NbTi2C3 (P-3m1), (10-10) surface, 5.3 Å film; DFT-PBEsol; surface energy γ: 4.0 J m⁻²
Co5GaAl4 (P4/mmm); DFT-r2SCAN; C33: 332.8 GPa; C44: 155.4 GPa; isotropic Poisson ratio (VRH): 0.233; longitudinal wave velocity of the polycrystalline aggregate: 7.329 km s⁻¹; shear sound speed (polycrystalline): 4.324 km s⁻¹; elastic-constant Debye temperature T_D: 635.6 K
cobalt nickel phosphide Co17NiP9 (Cm, #8); optB88-vdW; DOS within ~0.4 eV of E_F: 0.937 states/eV per atom; spin polarisation in the vicinity of the Fermi level: -43.99 %; largest single-site spin moment (m_max): 0.883 μB
Tl2TiCl2Br4 (C2/m), (001) surface, 11.7 Å film; DFT-HSE06; surface energy γ: 0.0 J m⁻²
indium gallium aluminum phosphide InGa3Al2P6 (C2, #5), (100) facet, 11.7 Å thick film; DFT-HSE06; computed lowest direct bandgap: 1.871 eV
Sc2SiSe (Cmcm, #63), (010) facet, 10.4 Å thick film; DFT-PBEsol; work function: 3.6 eV
rubidium potassium silver chloride RbKAg2Cl6 (P-1, #2); DFT-PBEsol; Hill-averaged shear modulus G_H: 5.73 GPa; E_VRH: 15.09 GPa; mixing energy relative to KAgCl3 and RbAgCl3 in the C2/c structure: -0.205 meV per atom; isotropic Poisson ratio (VRH): 0.317; longitudinal wave velocity of the polycrystalline aggregate: 2.589 km s⁻¹; shear sound speed (polycrystalline): 1.340 km s⁻¹
Ni2ZnAl2 intermetallic (P-3m1, #164); MS-PBEl (remark: doubtful: it includes the strain energy of another functional's geometry); heat of formation: -0.4 eV/atom
cesium sodium terbium chloride Cs2NaTbCl6 (Fm-3m, #225), selenium incorporated on the chlorine sublattice (Se_Cl), substitution level 1/18; MGGAC; net magnetic moment of the simulation cell (spin only): 19 μB; largest single-site spin moment (m_max): 5.858 μB
HfPd5Zn intermetallic (P4/mmm, #123); r2SCAN+SOC; DOS within ~0.4 eV of E_F: 0.486 states/eV per atom
Ca2RuRhO6 (C2/m), (110) surface, 5.9 Å film; DFT-PBEsol; nearest-neighbor distance averaged over all atoms: 1.950 Å; film thickness (nucleus to nucleus): 5.209 Å; shortest interatomic distance d_min: 1.803 Å
rubidium iridium oxide Rb4IrO4 (I4/m, #87), neutral oxygen monovacancy (V_O), 36-site supercell; DFT-r2SCAN (remark: not the ground state); average displacement of first-nearest-neighbor atoms away from the defect site: 0.409 Å; maximum host-atom displacement Δr_max: 0.565 Å